Calculated properties

At the PBEsol level, monoclinic Sc4GeO8 [C2/m, monoclinic] shows a mean distance from the Sc site to its first shell of neighbours of 2.088 Å.